crystal & space group & functional & remark & result \\
\hline
CsLaO2 & R-3m & TPSSh & - & computed minimum vertical band gap 3.578 eV \\
Hf2Al & I4/mmm & revTPSS & - & volume per atom 19.7 Å³/atom \\
Hg4SSe3 & P-4m2 & LAK & doubtful: it includes the strain energy of another functional's geometry & formation energy -0.05 eV per atom \\
MoCuAl4 & I4/mmm & PET-MAD-S 1.6 (machine-learned potential) & - & B_0 93 GPa \\